Relaxed structures from a DFT study of these cases:
- interstitial N in Pt2Al3 (P-3m1)
- interstitial N next to a vacancy of Al in Pt2Al3 (P-3m1)
- N at a vacancy of Pt near Pt on Al's site in Pt2Al3 (P-3m1)
- off-center N on Pt's site in Pt2Al3 (P-3m1)

They can include metastable forms and reference structures, such as a clean host or a free molecule. Learned potentials proposed many of the starting structures, and made any amorphous part.

A periodic cell (Al107NPt72), relaxed in r2SCAN:
180
Lattice="12.6334 7.2939 -5.194 0 -14.5878 -5.194 -12.6334 7.2939 -5.194" pbc="T T T"
Pt -2.125 -1.227 -14.677
Al 2 1.155 -13.873
Al 0.003 -2.407 -13.757
Al -2.083 1.206 -13.757
Al 4.206 -2.47 -13.735
Al -4.186 -2.417 -13.744
Al -0.036 4.878 -13.735
Al -2.105 -1.216 -12.205
Al 2.114 -1.228 -12.222
Al -0.007 2.445 -12.222
Pt 2.087 1.205 -11.296
Pt -2.115 -6.082 -11.243
Pt 2.105 -6.081 -11.246
Pt 6.308 -6.077 -11.249
Pt 10.439 -6.018 -11.246
Pt -4.223 -2.438 -11.241
Pt -0.005 -2.439 -11.245
Pt 4.221 -2.444 -11.233
Pt 8.418 -2.415 -11.242
Pt -6.325 1.21 -11.243
Pt -2.115 1.215 -11.245
Pt 6.32 1.221 -11.245
Pt -4.214 4.864 -11.246
Pt -0.005 4.878 -11.233
Pt 4.217 4.863 -11.245
Pt -2.109 8.502 -11.249
Pt 2.117 8.498 -11.242
Pt 0.008 12.049 -11.246
Al -0.002 -7.303 -10.375
Al 4.212 -7.301 -10.372
Al 8.432 -7.281 -10.392
Al -6.335 -3.658 -10.414
Al -2.111 -3.65 -10.394
Al 2.104 -3.656 -10.382
Al 6.321 -3.649 -10.38
Al -4.217 -0.003 -10.394
Al -0.006 -0.003 -10.394
Al 4.205 0 -10.401
Al -6.325 3.65 -10.375
Al -2.114 3.65 -10.382
Al 2.102 3.641 -10.401
Al -4.217 7.299 -10.372
Al 0 7.298 -10.38
Al -2.089 10.943 -10.392
Al -8.425 -7.295 -10.132
Al -10.53 -3.649 -10.132
Pt -6.299 -8.514 -9.501
Pt 6.324 -8.508 -9.516
Pt -8.42 -4.861 -9.512
Pt -4.22 -4.865 -9.524
Pt -0.005 -4.871 -9.519
Pt 4.209 -4.869 -9.514
Pt 8.403 -4.848 -9.505
Pt 12.593 -4.783 -9.502
Pt -10.523 -1.198 -9.501
Pt -6.323 -1.222 -9.524
Pt -2.11 -1.218 -9.516
Pt 2.103 -1.227 -9.536
Pt 6.315 -1.211 -9.517
Pt -4.22 2.431 -9.519
Pt -0.011 2.435 -9.536
Pt 4.218 2.435 -9.547
Pt -2.112 6.08 -9.514
Pt 2.109 6.074 -9.517
Pt -4.206 9.731 -9.516
Pt 0.003 9.701 -9.505
Pt 2.155 13.298 -9.502
Al -2.112 -6.091 -8.551
Al -4.213 -2.432 -8.551
Al -0.005 -2.438 -8.553
Al -6.331 1.217 -8.551
Al -2.113 1.215 -8.553
Al 2.105 1.215 -8.624
Al 6.33 1.219 -8.56
Al 10.538 1.221 -8.553
Al 4.22 4.872 -8.56
Al 6.326 8.516 -8.553
Al 0.009 -9.796 -8.537
Al 4.212 -9.771 -8.547
Al -4.202 -9.722 -8.543
Al -6.293 -6.062 -8.541
Al 2.105 -6.093 -8.549
Al 6.32 -6.08 -8.546
Al -8.396 -2.419 -8.541
Al 4.211 -2.434 -8.55
Al 8.419 -2.434 -8.55
Al -10.52 1.222 -8.543
Al -8.479 4.906 -8.537
Al -4.224 4.87 -8.549
Al -0.002 4.864 -8.55
Al 8.458 4.883 -8.546
Al -6.356 8.533 -8.547
Al -2.106 8.513 -8.546
Al 2.102 8.508 -8.55
Al 4.227 2.44 -7.059
Al -6.325 -8.508 -7.017
Al -2.064 -8.53 -7.021
Al 2.106 -8.538 -7.029
Al 6.288 -8.532 -7.02
Al -8.46 -4.884 -7.036
Al -4.2 -4.857 -7.02
Al 0.001 -4.869 -7.024
Al 4.208 -4.87 -7.02
Al 8.422 -4.865 -7.022
Al -10.53 -1.224 -7.017
Al -6.306 -1.209 -7.02
Al -2.103 -1.214 -7.016
Al 2.101 -1.223 -7.038
Al 6.323 -1.212 -7.025
Al 10.52 -1.214 -7.02
Al -4.216 2.436 -7.024
Al -0.008 2.431 -7.038
Al 8.437 2.441 -7.026
Al -8.42 2.477 -7.021
Al -6.341 6.093 -7.029
Al -2.114 6.08 -7.02
Al 2.112 6.082 -7.025
Al 6.333 6.086 -7.026
Al -4.245 9.711 -7.02
Al -0.002 9.726 -7.022
Al 4.208 9.717 -7.02
Pt 2.11 1.218 -6.161
Pt 0.054 -9.776 -6.077
Pt 4.163 -9.791 -6.062
Pt -2.099 -6.082 -6.058
Pt 2.108 -6.095 -6.055
Pt -4.197 -2.423 -6.052
Pt 0.006 -2.432 -6.052
Pt 4.204 -2.43 -6.053
Pt -6.317 1.223 -6.058
Pt -2.103 1.221 -6.052
Pt 6.334 1.223 -6.069
Pt -8.439 4.935 -6.077
Pt -4.224 4.873 -6.055
Pt -0.002 4.856 -6.053
Pt 4.226 4.873 -6.069
Pt 8.446 4.876 -6.066
Pt -6.397 8.501 -6.062
Al -2.111 -10.915 -5.229
Al -4.212 -7.283 -5.203
Al 0.005 -7.335 -5.222
Al 4.208 -7.321 -5.212
Al 2.106 -3.654 -5.199
Al -6.305 -3.64 -5.193
Al -2.091 -3.639 -5.174
Al -8.414 -0.006 -5.203
Al -4.197 0.009 -5.174
Al 0.002 0.001 -5.204
Al 4.223 0.001 -5.244
Al -10.508 3.63 -5.229
Al -6.35 3.671 -5.222
Al -2.112 3.651 -5.199
Al 2.112 3.657 -5.244
Al 6.356 3.669 -5.217
Al -4.236 7.305 -5.212
Pt 4.259 2.459 -4.387
Pt -2.11 -8.497 -4.329
Pt -4.199 -4.853 -4.328
Pt 0.008 -4.881 -4.339
Pt 4.205 -4.86 -4.324
Pt -6.303 -1.21 -4.328
Pt -2.082 -1.202 -4.307
Pt 2.101 -1.21 -4.315
Pt 6.31 -1.209 -4.334
Pt -8.413 2.421 -4.329
Pt -4.223 2.448 -4.339
Pt 0.003 2.425 -4.315
Pt -2.106 6.072 -4.324
Pt 2.108 6.069 -4.334
Al 2.164 1.249 -3.67
Al 0.061 -2.434 -3.334
Al -2.077 1.27 -3.334
N 2.273 1.312 -1.857
Al 0.003 -4.877 -1.835
Al -1.994 -1.151 -1.79
Al 3.956 2.284 -1.804
Al -4.222 2.44 -1.835
Al 2.063 -0.688 -1.733
Al 0.435 2.131 -1.733
Pt 0.128 0.074 -0.255
